First-principles data

C7H6N4O2 (P2_1/c); r²SCAN+rVV10; computed bandgap: 2.48 eV
KSr2AcS4 (P2/m); HSE06; computed bandgap: 2.69 eV